Computed values

Task: estimate the optB86b-vdW result for YSbO2I2 (space group Cm).
Answer: net spin moment 0.00 μB/atom

Task: estimate the r2SCAN result for CrB-type NbB.
Answer: net transport spin polarization along the majority-spin direction 0.0 %

Q: What does HSE06, of the electrons alone, at long wavelengths give for F6 H3 La1 (space group Pm-3)?
A: The birefringence Δn is 0.000 and the optical refractive index is 1.510.

Task: estimate the r²SCAN+rVV10 result for Ge1 H1 P1 (space group P3m1).
Answer: computed electronic band gap 1.92 eV

Task: estimate the phonons alone in r²SCAN, at 300 K result for ordered Sr0.5Ca0.5Rh2 (space group F-43m).
Answer: electron mean free path λ at 300 K (r2SCAN) 1.8 nm

Task: estimate the r2SCAN result for Ga1 Nb1 Ti2 (space group Cmcm).
Answer: energy relative to competing phases -9 meV per atom

Q: What does r²SCAN+rVV10 give for Br1 Cd1 N1 O3 (space group P2_1)?
A: The D_calc is 4.41 g/cm³ and the crystal binding energy relative to isolated atoms is 3.39 eV atom⁻¹.

Q: What does HSE06 give for B1 K3 P2 (space group Immm)?
A: The computed electronic band gap is 2.29 eV.

Task: estimate the r2SCAN result for Li2NiSi (space group F-43m).
Answer: ⟨σ_abs⟩/V over the 700–1350 nm band for a small sphere in H₂O 4.8 μm² per μm³ and ⟨σ_abs⟩/V over the 400–700 nm band for a small sphere in H₂O 38.3 μm² per μm³

Task: estimate the PBE result for KMg2In4 (space group Cmmm).
Answer: computed electronic band gap 0.00 eV

Task: estimate the a learned potential, which relaxed it where DFT didn't result for Ag1 P1 Sb4 Sn4 (space group P3m1).
Answer: volume after relaxation with a machine-learning potential only 26.68 A^3/atom, formation energy (MLIP relaxation, no DFT) 0.061 eV atom⁻¹ and ΔE_hull from MLFF-only structural relaxation 97 meV per atom

Task: estimate the HSE06 result for KBiF4 (space group P21/m).
Answer: computed minimum direct energy gap 6.52 eV

Q: What does phonons alone in PBEsol, at 300 K give for Be4 Cu1 Sc1 (space group Cmmm)?
A: The 300 K mean free path of conduction electrons is 9.6 nm.

Q: What does r²SCAN+rVV10 give for Ag1 I2 Li1 (space group I4_1/amd)?
A: The D_calc is 5.57 g/cm³ and the crystal binding energy relative to isolated atoms is 2.72 eV atom⁻¹.

Q: What does HSE06 give for SrSn2Cl6 (space group Pnma)?
A: The computed minimum direct energy gap is 4.21 eV.

Q: What does rev-vdW-DF2 give for N3 Os1 Sr2 (space group Immm)?
A: The D_calc is 7.04 g/cm³, the energy relative to competing phases is -6 meV per atom and the DOS(E_F) is 0.07 per eV per atom.